Computed values

- cubic Cu3AsS4 in P-43m, No. 215, biaxially strained by +0.8% in the (001) plane: HSE06 lowest Γ-point phonon frequency excluding acoustic modes (imaginary reported as negative) 66.40 1/cm
- tetragonal YTiO in P4/nmm, No. 129: rVV10 lowest Γ-point phonon frequency excluding acoustic modes (imaginary reported as negative) 123.7 1/cm
- TiO in P-62m, -0.8% biaxial strain in the (10-10) plane: PET-MAD-S 1.6 (machine-learned potential) lowest Γ-point phonon frequency excluding acoustic modes (imaginary reported as negative) 278.0 1/cm
- cubic NbOsAs in F-43m, No. 216: r2SCAN lowest Γ-point phonon frequency excluding acoustic modes (imaginary reported as negative) 197.9 1/cm, orientation-averaged phonon thermal conductivity at 300 K 29.88 W/m-K, average lattice thermal conductivity of the isotopically pure crystal at 300 K 30.30 W/m-K